Ti6Ni16Ge7 (space group Fm-3m); LDA; shear modulus G 93 GPa; tensile modulus 245 GPa
W$_{7}$CoY$_{16}$O$_{48}$ (space group P1); r²SCAN; shear modulus G 66 GPa; tensile modulus 172 GPa
EuGe2-type CaSi$_{2}$; r2SCAN+rVV10; shear modulus G 39 GPa; tensile modulus 99 GPa
Na2VO3 (space group Pnma); r2SCAN+rVV10; shear modulus G 40 GPa; tensile modulus 102 GPa
TcCu$_{2}$Cl$_{6}$ (space group R-3); r2SCAN+rVV10; shear modulus G 11 GPa; tensile modulus 30 GPa
praseodymium gallium garnet (Ga$_{5}$Pr$_{3}$O$_{12}$); r²SCAN; shear modulus G 82 GPa; tensile modulus 211 GPa
Ir$_{3}$Hf$_{2}$Sc (space group P4/mmm); r²SCAN; shear modulus G 77 GPa; tensile modulus 203 GPa
Zr$_{2}$LuN$_{3}$ (space group Immm); r²SCAN; shear modulus G 168 GPa; tensile modulus 409 GPa